Simulation summary

When intermetallic Ca$_4$Pd (I4/mmm) is calculated with r²SCAN, the mass per unit volume is 2.42 g cm⁻³, the decomposition energy ΔE$_d$ (compound minus competing phases) is 32 meV atom⁻¹, the cohesive energy (E$_{coh}$) is 2.79 eV per atom and the total density of states (TDOS) at E$_F$ is 0.58 per eV per atom.
When Al$_3$CoO$_{24}$W$_4$Y$_4$ (P1) is calculated with r²SCAN+rVV10, the mass per unit volume is 6.83 g cm⁻³, the decomposition energy ΔE$_d$ (compound minus competing phases) is -13 meV atom⁻¹ and the cohesive energy (E$_{coh}$) is 6.79 eV per atom.
When IrSi2 (Fm-3m) is calculated with r²SCAN, the mass per unit volume is 9.02 g cm⁻³, the cohesive energy (E$_{coh}$) is 6.02 eV per atom and the total density of states (TDOS) at E$_F$ is 0.305 per eV per atom.
We ran r²SCAN on O$_{24}$Te$_7$W (R$\bar{3}$) and found that its mass per unit volume is 6.50 g cm⁻³.